First-principles data

HSE06+D3(BJ) run on monoclinic PtBr2ClI (C2/m) finished: hole mass (harmonic mean over directions) = 1.536 m_e
LDA run on RbAlSi (P63/mmc) finished: formation energy = -0.04 eV per atom
r²SCAN run on orthorhombic TiMo2Ru (Immm), using the TiV2Ru cell parameters finished: density of states within about 0.2 eV of the Fermi level = 0.573 states/eV per atom, mean Fermi velocity = 6.340 10⁵ m/s, Drude plasma energy (mean over directions) = 7.069 eV, resistivity times mean free path, ρλ (mean over directions) = 7.048 10⁻¹⁶ Ω m²
PET-OMat-S (machine-learned potential) run on tetragonal Co2MoSi3 (P-4m2) finished: lowest optical phonon at the zone centre (negative if imaginary) = 197.1 cm⁻¹
SevenNet-0+D3(BJ) (machine-learned potential) run on monoclinic OsRuFe2P8 (C2/m), +2% [001] uniaxial strain, lateral dimensions fixed finished: energy relative to the unstrained cell = 6.209 meV/atom, uniaxial stress, positive in tension = 7.442 GPa
r²SCAN run on cubic IrPS (P2_13) (remark: without LO-TO splitting) finished: highest zone-center phonon = 473 cm⁻¹
r²SCAN run on monoclinic Cd2SrWO6 (C2/m) finished: density = 7.112 g/cm³, mean distance to the nearest neighbour = 2.019 Å, lattice constant a = 9.961 Å, lattice constant b = 5.908 Å, lattice constant c = 5.640 Å, β of the conventional cell = 123.6 °
LDA run on cubic NbMn4In (F-43m) finished: density of states within about 0.2 eV of the Fermi level = 1.335 states/eV per atom, spin polarisation near the Fermi level = 25.08 %, largest spin moment on one atom = 0.558 μB
GGA-PBEsol run on hexagonal Mg2CaBN3 (P6_3/mmc), under biaxial strain of -1.5% in the (0001) plane finished: density of states within about 0.4 eV of the Fermi level = 0.195 states/eV per atom, energy relative to the unstrained cell = 3.835 meV/atom, mean in-plane stress, positive in tension = -3.002 GPa
SCAN run on cubic PdBi2 (Pa-3) (remark: doubtful: it includes the strain energy of another functional's geometry) finished: formation energy = -0.19 eV per atom
MACE-MPA-0 (machine-learned potential) run on tetragonal FeMn2CoAl2 (I4/mmm) finished: volume = 12.2 Å³ per atom
WC run on tetragonal BaRhSi3 (I4mm) finished: density of states within about 0.2 eV of the Fermi level = 0.385 states/eV per atom
GGA-PBEsol run on tetragonal WPdSi2 (P4/mmm) finished: lowest optical phonon at the zone centre (negative if imaginary) = 59.49 cm⁻¹
r²SCAN run on zinc-blende gallium bismuthide (F-43m) finished: volume = 32.1 Å³ per atom
rVV10 run on orthorhombic YTeI (Pmmn) finished: volume = 38.4 Å³ per atom
vdW-DF3-opt2 run on tetragonal B2NP (P-4m2) finished: lowest optical phonon at the zone centre (negative if imaginary) = 259.1 cm⁻¹
GGA-PBEsol run on orthorhombic SnHf2SiO8 (Cmmm) finished: hole mass (harmonic mean over directions) = 1.877 m_e, shear modulus (Hill average) = 113.5 GPa, Young's modulus (Hill average) = 291.6 GPa, Poisson's ratio (Hill average) = 0.285, longitudinal speed of sound in a polycrystal = 6.947 km/s
LDA run on cubic TiAg2In (F-43m) finished: calculated band gap = 0.00 eV
r²SCAN run on Sc4S4TeSe (Imm2) finished: volume = 31.9 Å³ per atom
LDA run on orthorhombic AgSn4 (Ccce) finished: formation energy = 0.01 eV per atom
r²SCAN run on rhombohedral ScRbO2 (R-3m) finished: density = 4.061 g/cm³, mean distance to the nearest neighbour = 2.253 Å, lattice constant a = 3.276 Å, lattice constant c = 21.43 Å, mean distance from the Rb site to its 2 nearest neighbours = 2.521 Å; vs measured: a = 3.25, c = 19.2 Å (α, α-NaFeO2 type, powder)
r²SCAN run on cubic NbRuAs (F-43m) (remark: without LO-TO splitting) finished: highest zone-center phonon = 244 cm⁻¹
GGA-PBEsol run on La2SbSe (P4/mmm) (remark: without LO-TO splitting) finished: highest zone-center phonon = 173 cm⁻¹
LDA run on trigonal FeMoAl (P-3m1) (remark: not the ground state) finished: density of states within about 0.4 eV of the Fermi level = 0.829 states/eV per atom, spin polarisation near the Fermi level = 22.80 %, largest spin moment on one atom = 1.644 μB